Crystal & Symmetry & Case & Method & E_surf [J m⁻²] \\
\hline
TiIrGe & Pnma & (111) surface & DFT (r2SCAN) & 1.9 \\
Ba3SnO & Imma & (101) surface & r2SCAN+rVV10 & 0.8 \\
Nd₄O₄Se₃ & Amm2, orthorhombic & (001) face & DFT (r2SCAN) & 0.8 \\
Nb₂Sn₅ & P4/mbm, tetragonal & (100) face & r2SCAN+rVV10 & 0.5 \\